H2Se/NiSi(010) adsorption system, bare substrate, Pnma axes with b < a and b < c, not dissociated, surface concentration 0.89E14 cm-2
functional: RPBE
remark: the thin slab distorts; the surface is metastable, as it has a lower form; at best metastable, as a reacted form is lower in r2SCAN+rVV10
shortest bond from adsorbate Se to surface Ni: 2.49 Å

triclinic HfZrO4 [P-1], Ta substituting for Zr, ordered alloy
functional: r²SCAN
Bader charge of the Ta atom (defect charge +1): 3.04 e
Bader charge of the Ta atom (defect charge 0): 2.67 e
Bader charge of the Ta atom (defect charge -1): 2.31 e

clean (110) surface of molybdenum, N atom (bonded to C and N, and to Mo of the surface) of intact adsorbed 1,2,4-triazole, θ = 0.89 nm⁻²
functional: RPBE ΔSCF on r²SCAN+rVV10 geometries
remark: its lab check passed, but had no case like this
core-level N 1s binding energy (from the Fermi level, calibrated to one measured line): 398.72 eV

Ba-doped, O-deficient anatase TiO2 (2 Ba_Ti + 2 V_O in 8 f.u.), energetically most favorable arrangement found, stress-free (P-1), referred to the ideal anatase cell with a ≤ b
functional: LDA
remark: the same calculation in PBEsol on the r2SCAN+rVV10 structure missed its lab check; the anatase cell is probably only metastable
optical permittivity along a: 4.87
optical permittivity along b: 4.46
optical permittivity along c: 4.96

diamond cubic Si [Fd-3m], interstitial F atom neighboring a Si vacancy, total spin moment of 0 μB in the +1 charge state and 1 μB in the 0 charge state
functional: r²SCAN
remark: such values missed their lab check
relaxation energy (charge +1, from the geometry of charge 0): 0.16 eV
Huang Rhys factor (charge +1, from the geometry of charge 0): 13
effective phonon energy (charge +1, along the +1/0 configuration coordinate): 12 meV
relaxation energy (charge 0, from the geometry of charge +1): 0.05 eV
Huang Rhys factor (charge 0, from the geometry of charge +1): 5.0
effective phonon energy (charge 0, along the +1/0 configuration coordinate): 10 meV

thermal ALD MoSi2 (substrate: hexagonal MoSi2(10-11), termination: Si, pulse order: MoF5, Si2H6), doses: 10 Pa for 2 s then 100 Pa for 10 s, with 5 s purges
functional: a mean-field microkinetic model on RPBE//rev-vdW-DF2 (worse than guessing on published processes)
remark: this model missed its lab check; some by-products' volatility is assumed; saturation is unsure, as dense layers rebuild the surface; self-limited growth, off the film's composition
net Mo growth per cycle (400 °C): 0.67 atoms/nm²
net Si growth per cycle (400 °C): 0.00 atoms/nm²

La3Se4 [I-43d], r2SCAN structure
functional: PBEsol + Boltzmann transport with a constant mean free path
remark: the same calculation in r2SCAN missed its lab check; without dispersion, so weakly bound layers or chains may lie too far apart
apparent carrier density from the size of the mean Hall coefficient at 295 K: 0.638 ×10²² cm⁻³
Hall mobility at 295 K per nm of mean free path: 3.75 cm²/(V s)

hexagonal GaN [P63mc], wurtzite phase, under uniaxial compressive stress in the [0001] direction
functional: r²SCAN
stiffness of the softest long-wavelength acoustic wave (at 12% compressive strain): 25.3 GPa

GeH4 adsorbed on bare W(110), coverage 0.88 per nm², reacted: split into GeH (on W) and 3 × H (on W), 3 Ge-H bonds opened
functional: r²SCAN+rVV10
shortest bond from adsorbate Ge to surface W: 2.50 Å
shortest bond from adsorbate H to surface W: 1.92 Å

diamond-cubic Ge, interstitial H atom neighboring substitutional Sn, total spin moment of 1 μB in the 0 charge state and 0 μB in the -1 charge state
functional: DD-r²SCAN
remark: one charge is never the lowest (negative U)
mass-weighted displacement ΔQ between the charge states (0/-1): 2.32 amu^½ Å
largest displacement of an atom between the charge states (0/-1): 0.14 Å

hexagonal WC [P-6m2], W lattice sites left vacant at random, W-site fraction 12%, overall site fraction 5.9/100
functional: r²SCAN on PBEsol geometries
remark: some light atoms bonded to each other
density of states at the Fermi level: 0.27 states/(eV atom)

amorphous form of InGaZnO4, O atom (neighbours Ga at 1.86 Å (which has 4 O), Zn at 1.95 Å (4 O), In at 2.10 Å (5 O)), sample 1, generated by quenching, no defect introduced, smeared by 1 eV, energy axis anchored to the peak position measured for ZnO
functional: r²SCAN with a full core hole
remark: not checked against measurements; a learned potential made the glass
peak cross-section of the O K-edge absorption (1st of 3 peaks): 0.87 Mb
peak cross-section of the O K-edge absorption (2nd of 3 peaks): 0.72 Mb
peak cross-section of the O K-edge absorption (3rd of 3 peaks): 0.68 Mb

amorphous form of In2O3, H atom (of a hydroxyl; nearest O at 0.982 and 1.92 Å; its O has In at 2.09 Å (which has 5 O), In at 2.40 Å (4 O), In at 2.49 Å (6 O)) at interstitial H (charge -1; as a hydroxyl; nearest metals In at 2.7 Å, In at 2.8 Å, In at 2.9 Å, In at 3.0 Å and In at 3.1 Å)
functional: LAK on r²SCAN geometries
remark: such values missed their lab check, which had only other elements; a learned potential made the glass; it may ionize in a larger cell; metals trap two of the electrons, and in HSE06 such forms are almost never as stable as charge +1
quadrupole coupling C_Q of ²H: 0.246 MHz
field-gradient asymmetry η: 0.03

elementary step SiH3* + * → SiH2* + H* on Mo5Si3(110) with Si termination
functional: harmonic transition-state theory on rev-vdW-DF2
remark: this method missed its lab check on barriers
log10 of the forward rate constant in s⁻¹ (200 °C): 6.9
log10 of the forward rate constant in s⁻¹ (300 °C): 7.9
log10 of the forward rate constant in s⁻¹ (400 °C): 8.7
log10 of the backward rate constant in s⁻¹ (300 °C, per site at unit coverages): 7.4

vacuum-separated ZrO2 (001) slab containing 6 cation planes and constructed from the non-centrosymmetric orthorhombic structure (space group Pca2_1), polar axis c, with 2 × (OH⁻ added on the positive face and H⁺ added on the negative face) per 27 Å² cell, faces named by its polarization as cut
functional: one-shot HSE06 on r²SCAN+rVV10 orbitals and geometries
remark: not checked against measurements; the film left that phase as it relaxed, and what it became depends on the search; rough, as the bare film leaves this phase
energy change from the bare film (per pair of charges put on the faces, taking up H2O, negative if favorable): -2.062 eV

180° (10-10) domain wall in the R3c phase of LiTaO3, the X wall
functional: LDA on r²SCAN+rVV10 geometries
remark: not checked against measurements; the cell's two walls differ
wall energy: 75.4 mJ/m²
barrier for the whole wall to move one step: 15.1 mJ/m²

the reaction C2H6* → 2 CH3* on Ir(211)
functional: RPBE//rev-vdW-DF2
remark: not checked against measurements
reaction energy (each species adsorbed separately): -0.62 eV

Ni(CO)2⁻ + PF3 dissociation channel of gas-phase Ni(CO)2(PF3)⁻
functional: ωB97M-V//ωB97X-D3(BJ)
remark: not checked against measurements; the double hybrid and the other functionals disagree
dissociation energy at 0 K: 1.95 eV

gas-phase reaction [Sr(NMe2)2]2 → 2 Sr(NMe2)2
functional: PBE0-D3(BJ)
remark: not checked against measurements
dissociation enthalpy at 298 K: 251.0 kJ/mol
reaction entropy at 298 K and 1 bar: 179 J/(mol K)

the reaction IrCp(CO)2* → Ir(cyclo[CCHCHCHCH])(CO)2* + H* on Si-terminated IrSi(011) (axes b < a < c)
functional: optB88-vdW//rev-vdW-DF2
remark: the same calculation in rev-vdW-DF2 missed its lab check
activation barrier from the adsorbed reactant: 0.85 eV
energy of the transition state relative to the gas-phase reactant: -1.19 eV

β-Si3N4(0001) with 6.0 NH2 and 6.0 NH per nm², reaction N-H* + N-SiH2Cl* → (N)2SiH2* + HCl (later ligand exchange; following N-H* + SiH2Cl2 → N-SiH2Cl* + HCl; the grafted Si is bonded to one NH of the surface), 1.50 nm² cell
functional: transition-state theory on ωB97M-V//r²SCAN+rVV10
remark: r2SCAN+rVV10 missed its lab check on barriers; may be largely strain; the products lie above the transition state
log10 of the rate constant of crossing the barrier in s⁻¹ (100 °C): -12.2
log10 of the rate constant of crossing the barrier in s⁻¹ (200 °C): -7.1
log10 of the rate constant of crossing the barrier in s⁻¹ (300 °C): -3.8
log10 of the rate constant of crossing the barrier in s⁻¹ (400 °C): -1.5

amorphous ternary oxide containing gallium and zinc in a mole ratio of 1 to 2, O atom (neighbours Zn at 1.89 Å (which has 4 O), Zn at 1.98 Å (4 O), Ga at 2.01 Å (4 O), Zn at 2.12 Å (4 O); 2.99 Å from the defect) at an O vacancy (charge +1; the missing O was bonded to 1 Ga and 3 Zn; nearest metals Ga at 2.0 Å, Zn at 2.1 Å, Zn at 2.3 Å, Zn at 2.4 Å and Zn at 3.5 Å)
functional: HSE06 on r²SCAN geometries
remark: a learned potential made the glass; this form is never the stable one in HSE06
net s spin on the atom (in its PAW sphere): 0.007 electrons
net p spin on the atom (in its PAW sphere): 0.035 electrons

a single Mo adatom on Co(0001)
functional: transition-state theory on RPBE
remark: the same calculation in r2SCAN+rVV10 missed its lab check on barriers; functionals disagree on its spin
rate per path of hopping in the easiest direction (25 °C): 2.1e+07 s⁻¹
rate per path of hopping in the easiest direction (100 °C): 2.3e+08 s⁻¹
rate per path of hopping in the easiest direction (250 °C): 3.5e+09 s⁻¹
rate per path of hopping in the easiest direction (400 °C): 1.6e+10 s⁻¹

monoclinic HfO2, Sr substituting for Hf, net magnetization 0 μB (q = 0), 1 μB (q = -1), metastable geometry for q = -1
functional: r²SCAN
remark: one charge is never the lowest (negative U); the carrier changes its orbital on the way; one vibration describes it poorly; from an extrapolated curve; such barriers missed their lab check, and real ones can be far lower
classical capture barrier from the configuration-coordinate curves (electron capture at charge 0): 0.01 eV
Marcus capture barrier (electron capture at charge 0): 0.01 eV

adsorbed NO layer on Sc/Si-terminated ScSi(010) (lattice constants c < a < b), slab cell with a surface area of 1.16 nm²
functional: rev-vdW-DF2
remark: not checked against measurements; the surface itself rearranges; at best metastable in rev-vdW-DF2; the program warned about an electronic state
mean adsorption energy per adsorbate (negative if bound) (6.9 per nm²): -3.42 eV

Al(C2H5)3Br(a) → Al(C2H5)2Br(a) + C2H5(a), Al3Sc(111), Al/Sc termination
functional: rev-vdW-DF2
remark: this method missed its lab check; DFT didn't follow the whole path
activation barrier from the adsorbed reactant: 0.32 eV

Sr-Ge co-doped wurtzite AlN with 4.17% Sr and 4.17% Ge on the cation sites, fully relaxed, single Al44Sr2Ge2N48 SQS
functional: GGA-PBEsol
longitudinal sound speed along c at open circuit: 10.09 km/s

AlN [P63mc], recoiling N atom, wurtzite structure, bonded to 4 Al, 192-atom cell at 0 K, kicked about 3° off [0001], 69° from pointing at a bonded neighbour, on a line that passes 0.2 Å from the Al atom 3.1 Å ahead, one trajectory after a recoil of 74 eV
functional: r²SCAN molecular dynamics
potential energy over the perfect crystal's (at 2.47 fs): 3.34 eV
potential energy over the perfect crystal's (at 3.54 fs): 6.04 eV
potential energy over the perfect crystal's (at 5.37 fs): 15.49 eV
potential energy over the perfect crystal's (at 7.75 fs): 51.86 eV
potential energy over the perfect crystal's (at 11.95 fs): 22.36 eV
potential energy over the perfect crystal's (at 17.16 fs): 25.03 eV

gas-phase dissociative ionization e⁻ + GaHMeCl → GaHMe + Cl⁺ + 2 e⁻
functional: PBE0-D3(BJ)//ωB97X-D3(BJ)
remark: not checked against measurements
thermochemical threshold energy at 0 K: 17.57 eV

GeSi3 [P-4m2], Re on Ge's site, an ordered alloy
functional: r²SCAN with HSE06 band edges
remark: this method missed its lab check on levels
zero phonon line (electron capture at charge 0): 0.59 eV
relaxation energy (electron capture at charge 0): 0.08 eV
emission width at 300 K (electron capture at charge 0): 0.16 eV

gas-phase EI fragmentation pathway WO(OH)2 + e⁻ → [WO(OH)]⁺ + OH + 2e⁻
functional: ωB97M-V//ωB97X-D3(BJ)
remark: not checked against measurements
thermochemical threshold energy at 0 K: 13.45 eV

free sheet of graphene, etch step ClF3(g) → ClF2 (near the surface, with no covalent bond to it) + F (on 1 C), where the ClF2 is held as an anion (ClF3 breaking its Cl-F bond), 1.30 nm² slab cell
functional: r²SCAN+rVV10
remark: not checked against measurements
reaction energy (from the separated reactants to the product): -0.61 eV